Within r²SCAN, a Zn atom (bonded to 4 O; to 3 O without the defect; 2.83 Å from the defect) at an O vacancy (charge +2; the missing O was bonded to 1 In, 1 Ga and 1 Zn; nearest metals Ga at 2.1 Å, In at 2.4 Å, Zn at 2.4 Å, Zn at 2.8 Å and In at 3.2 Å) in low-density amorphous structure of InGaZnO4 at 5.24 grams per cubic centimetre (remark: not checked against measurements; a learned potential made the glass; without the cell's charged background, about 0.2 eV higher per unit of positive charge; with the core hole its sign may differ) is found to have an initial-state Zn 1s binding-energy shift (relative to its element's mean in the defect-free film) of 0.46 eV and an initial-state Zn 1s binding-energy shift (relative to the same atom without the defect) of -0.12 eV.